{"formula": "rock-salt magnesium telluride", "case": "+1% strain applied along the [001] axis", "xc": "CHGNet 0.3.0 (machine-learned potential)", "strain energy per atom [meV per atom]": 0.237, "uniaxial stress (tension positive) [GPa]": 0.266}
{"formula": "Sc4In2GaN7", "sg": "I4mm", "case": "+2.4% uniaxial strain along [001]", "xc": "PBEsol", "strain energy per atom [meV per atom]": 4.776, "uniaxial stress (tension positive) [GPa]": 5.534}
{"formula": "ordered In0.5Al0.5Te", "sg": "Cm, #8", "case": "-1.5% strain applied along the [100] axis", "xc": "GAM", "remark": "doubtful: it relaxed to a cell whose proportions differ from the given one's by over 8%", "strain energy per atom [meV per atom]": 0.771, "uniaxial stress (tension positive) [GPa]": -0.400}
{"formula": "AlPtLaGe", "sg": "Cmcm, #63", "case": "-1% strain applied along the [010] axis", "xc": "MACE-MPA-0 (machine-learned potential)", "strain energy per atom [meV per atom]": 0.590, "uniaxial stress (tension positive) [GPa]": -0.890}
{"formula": "Zn3Hg3S4Se2", "sg": "P3m1, #156", "case": "+1.5% strain applied along the [11-20] axis", "xc": "r2SCAN", "strain energy per atom [meV per atom]": 0.805, "uniaxial stress (tension positive) [GPa]": 0.763}
{"formula": "BTe", "sg": "Fmm2, #42", "case": "under +1.12% shear between [010] and [100]", "xc": "r2SCAN+rVV10", "strain energy per atom [meV per atom]": 0.131, "shear stress component [GPa]": 0.173}
{"formula": "Ni2CoTi", "sg": "P4/mmm, #123", "case": "under biaxial strain of +1% in the (001) plane", "xc": "EAM (force field)", "strain energy per atom [meV per atom]": 0.965, "mean in-plane stress (negative in compression) [GPa]": 1.201}
{"formula": "SiO2", "sg": "P6222", "case": "-0.8% uniaxial strain along [0001]", "xc": "BKS (force field)", "strain energy per atom [meV per atom]": 0.280, "uniaxial stress (tension positive) [GPa]": -0.799}
{"formula": "sodium lanthanum titanate (NaLaTi2O6)", "sg": "P4/mmm, #123", "case": "under biaxial strain of -2% in the (100) plane", "xc": "PBEsol", "strain energy per atom [meV per atom]": 12.88, "mean in-plane stress (negative in compression) [GPa]": -8.981}
{"formula": "RuPt2AgCu4", "sg": "R-3m", "case": "+1.5% biaxial strain in the (11-20) plane, other dimensions held", "xc": "PET-OMat-S (machine-learned potential)", "strain energy per atom [meV per atom]": 6.962, "mean in-plane stress (negative in compression) [GPa]": 5.179}
{"formula": "WZrN2", "sg": "P-6, #174", "case": "under biaxial strain of -3% in the (0001) plane", "xc": "MACE-MPA-0 (machine-learned potential)", "strain energy per atom [meV per atom]": 28.32, "mean in-plane stress (negative in compression) [GPa]": -14.18}
{"formula": "Ir7Zr", "sg": "Fm-3m, #225", "case": "-1% strain applied along the [110] axis", "xc": "GFN1-xTB (tight binding)", "strain energy per atom [meV per atom]": 1.281, "uniaxial stress (tension positive) [GPa]": -2.747}